Task: estimate the HSE06 hybrid DFT result for orthorhombic Rb₆PtS₂ in Immm.
Answer: calculated lowest direct bandgap 2.79 eV

Task: estimate the r²SCAN+rVV10 result for rhombohedral B₆Se in R3̄m.
Answer: density ρ 3.61 g/cm³, decomposition energy (negative if stable) -9 meV per atom and cohesion energy 5.89 eV/atom

Task: estimate the r2SCAN meta-GGA result for LuCu3S3 in Cmc21.
Answer: volume per atom 17.3 Å3/atom

Q: What does r2SCAN meta-GGA give for cubic Lu₃ZnN in Pm3̄m?
A: The bulk modulus B_0 is 100 GPa.

Task: estimate the r2SCAN meta-GGA result for hexagonal Ti₄SiC₃ in P6₃/mmc.
Answer: volume per atom 11.6 Å3/atom

Task: estimate the r2SCAN meta-GGA result for hexagonal Be₂NbN₃ in P6₁22.
Answer: E_form -1.13 eV/atom

Task: estimate the DFT (PBEsol) result for calcite lutetium orthoborate.
Answer: calculated bandgap 5.00 eV

Q: What does r2SCAN meta-GGA give for ScCo2C2 in I4/mmm?
A: The calculated bandgap is 0.00 eV.

Q: What does r²SCAN+rVV10 give for tetragonal BaHgCdAs₂ in I4̄m2?
A: The net magnetization is 0.00 μ_B/atom.

Q: What does r²SCAN+rVV10 give for Na4CrSe2Br3 in R-3m (remark: the magnetic order is undecided)?
A: The largest local moment is 3.07 Bohr magnetons, the J_s is 0.15 T and the FM stabilisation energy against the most favourable competing order is 0.0 meV per magnetic atom.

Q: What does r²SCAN+rVV10 give for triclinic Ag₃Au₅Se₄ in P1̄?
A: The volume per atom is 23.3 Å3/atom.

Task: estimate the r2SCAN meta-GGA result for LiLaAl3 in I4mm.
Answer: bulk modulus B_0 60 GPa

Task: estimate the r2SCAN meta-GGA result for NpZrB4 in P6/mmm.
Answer: net magnetization 0.00 μ_B/atom

Task: estimate the r2SCAN meta-GGA result for hexagonal SrZnSi₂N₄ in P6̄2c.
Answer: E_form -1.18 eV/atom

Q: What does r²SCAN+U give for monoclinic Co₃Fe₆Ge₃O₁₆ in Cm (remark: the magnetic order is undecided)?
A: The net magnetization is 0.75 μ_B/atom.

Q: What does r²SCAN+U give for orthorhombic Na₄LiFeF₈ in Cmmm?
A: The density ρ is 2.72 g/cm³ and the decomposition energy (negative if stable) is 43 meV per atom.

Q: What does r²SCAN+rVV10 give for LiAuSe in Cmcm?
A: The volume per atom is 21.7 Å3/atom.

Task: estimate the r2SCAN meta-GGA result for orthorhombic LiAlSn₅ in Imm2.
Answer: volume per atom 29.5 Å3/atom

Task: estimate the HSE06 hybrid DFT result for rhombohedral NaMgCd₃P₃ in R3̄m.
Answer: calculated bandgap 0.91 eV

Q: What does HSE06 hybrid DFT give for orthorhombic LiSrSb in Pnma?
A: The calculated lowest direct bandgap is 1.18 eV.

Task: estimate the HSE06 hybrid DFT result for rhombohedral K₅CuSb₂ in R3̄m.
Answer: calculated lowest direct bandgap 1.66 eV

Task: estimate the r²SCAN+U result for clinopyroxene cobalt metagermanate.
Answer: E_form -1.67 eV/atom

Q: What does DFT (PBE) give for rhombohedral Na₄HgP₂ in R3̄m?
A: The density ρ is 3.14 g/cm³, the decomposition energy (negative if stable) is -24 meV per atom and the cohesion energy is 2.02 eV/atom.

Q: What does r2SCAN meta-GGA give for orthorhombic CsYNb₂O₇ in Amm2?
A: The volume per atom is 15.6 Å3/atom.